Ti2Co4CuRh (space group P4/mmm, tetragonal), 2/2 superlattice by r²SCAN (remark: doubtful) -> energy of formation -0.27 eV per atom
Ni2Zn2Ge (space group P-3m1, trigonal) by r²SCAN -> volume 13.4 Å³ per atom
ordered Zr2Se0.5S0.5 (space group C2/m, monoclinic) by GFN1-xTB (tight binding) -> density of states within about 0.4 eV of the Fermi level 4.199 states/eV per atom
ZrTa3Sn2 (space group Fmm2, orthorhombic) by GGA-PBEsol -> volume 19.9 Å³ per atom